Computed values

LDA predicts that InAl2PSb2 (P3m1) has a lowest zone-center optical phonon frequency (negative if imaginary) of 37.58 1/cm.
r²SCAN gives LaFeSn3 (I4mm) (remark: doubtful: it includes the strain energy of another functional's geometry) a ΔHf of -0.28 eV per atom.
SCAN+rVV10 gives a slab model of the (110) surface of Nb2RuTe4 (approximately 11 Å thick, indexed in the ordered unit cell, with Se on the outermost Te sites) a density of states within about 0.2 eV of the Fermi energy of 0.357 states/eV per atom.
r²SCAN gives CoAgAl2(110) surface (Fm-3m) (film thickness 6.4 Å) a mean nearest-neighbour distance of 2.550 angstrom, a vertical distance between the film's topmost and bottommost nuclei of 4.548 angstrom and a minimum atomic pair distance r_min of 2.469 angstrom.
GGA-PBEsol predicts that Zn substituting for Tl (Zn_Tl) in Tl2ZrBr6 (C2/m) (site fraction 1/8) has a total spin moment per cell of 1 μB and a largest atomic spin magnetic moment of 0.235 μB.
r²SCAN+rVV10 gives MgV2Rh3(101) surface (P4/mmm) (film thickness 10.9 Å) a density of states within about 0.2 eV of the Fermi energy of 0.795 states/eV per atom.
WC gives a neutral Ag-on-Rb antisite defect (Ag_Rb) in Rb2ScAgF6 (Fm-3m) (30-atom supercell, elemental reference states) (remark: doubtful: the cell's symmetry or starting geometry may have kept it from a lower structure) a formation enthalpy of 5.20 eV.
LDA+U predicts that a freestanding sheet of UNI (P4/nmm) (2 monolayers) has an ionization potential (IP) of 4.94 eV.
WC gives Sn substituting for Zn (Sn_Zn) in stannite Cu2ZnGeSe4 (site fraction 1/4) (remark: doubtful: it includes the strain energy of another functional's geometry) a substitution energy E_sub of 1.24 eV.
r²SCAN+rVV10 gives V3C (Pnma) a density of states within about 0.4 eV of the Fermi energy of 0.750 states/eV per atom.
optB88-vdW predicts that the (10-11) surface of Ru2Pt3 (R-3m) (4.7 Å film) has a density of states within about 0.2 eV of the Fermi energy of 1.557 states/eV per atom.
r²SCAN gives a neutral Cd vacancy (site 1 of 3) in Mg2Cd3Se2Te3 (Imm2) (30-atom cell, from the pure elements) a formation enthalpy of 3.46 eV.
optB86b-vdW predicts that Cd substituting for Au (Cd_Au) in Au3NbTe4 (P-43m) (site fraction 1/12) (remark: doubtful) has a total spin moment per cell of 0.498 μB and a largest atomic spin magnetic moment of 0.198 μB.
HSE06 predicts that Li substituting for Mg (site 1 of 2) in Mg2PbMnO6 (R3) (1 in 8) has a theoretical maximum bandgap in the neighbourhood of the Fermi energy of 2.179 eV, a theoretical gap between the highest occupied and lowest unoccupied levels of 0.000 eV, a total spin moment per cell of 11 μB and a largest atomic spin magnetic moment of 2.998 μB.
GLLB-SC gives a freestanding sheet of LiZnCl3 (Cmc2_1) (2 monolayers) an electron effective mass of 0.52 m₀.
r²SCAN predicts that ScTaO4(001) surface (P2_1) (film thickness 15.4 Å) has a surface energy of 1.94 J m⁻².
DD-RSH-CAM gives Zr substituting for Y in La2Y2Lu2O9 (P-3m1) (1 in 6) a theoretical maximum bandgap in the neighbourhood of the Fermi energy of 4.193 eV, a theoretical gap between the highest occupied and lowest unoccupied levels of 1.921 eV, a total spin moment per cell of 1 μB and a largest atomic spin magnetic moment of 0.046 μB.
HSE06 gives a neutral Al-on-Sr antisite defect (Al_Sr) in SrAl (Cmcm) (32-atom supercell) a density of states within about 0.4 eV of the Fermi energy of 0.513 states/eV per atom.
GW (G0W0 from r²SCAN) gives CaYO2Cl (C2/m) a theoretical maximum bandgap in the neighbourhood of the Fermi energy of 5.754 eV and a theoretical gap between the highest occupied and lowest unoccupied levels of 5.754 eV.
MACE-MPA-0 (machine-learned potential) predicts that In2HfCl2Br4 (C2/m) has a volume per atom of 34.9 Å³ per atom.
r²SCAN+D3(BJ)-ATM predicts that S substituting for Br (S_Br) in Rb2SeBr4 (I4/mmm) (site fraction 1/16) (remark: doubtful) has a theoretical maximum bandgap in the neighbourhood of the Fermi energy of 1.143 eV.
SevenNet-0 (machine-learned potential) predicts that a neutral Ga vacancy in PdGaF6 (P-1) (32-atom cell, from the pure elements) has a formation enthalpy of 7.59 eV.
r²SCAN predicts that Rb substituting for Fr in Fr2MoAgBr6 (Fm-3m) (1 in 8) has a lattice parameter a of 10.96 angstrom, a ⟨d⟩ from the doped site to its 12 NNs of 3.832 angstrom and a volume change per atom of -0.528 %.
rev-vdW-DF2 gives a sheet of HfSnPtSe6 an E_vac − E_CBM of 5.04 eV.